Simulation summary

c-Si, Cd_i, charge +1, spin 1/2, about Td symmetry, nucleus: Si with 4 Si at 2.34 to 2.35 Å, 4.88 Å from the atom with the most spin, mean of 4 alike / HSE06 (remark: this charge is never the stable one; probably depends on the cell's size; the isotropic part lacks core polarization) / principal ²⁹Si hyperfine value (smallest in size): -63.5 MHz / principal ²⁹Si hyperfine value (middle in size): -63.5 MHz / principal ²⁹Si hyperfine value (largest in size): -76.7 MHz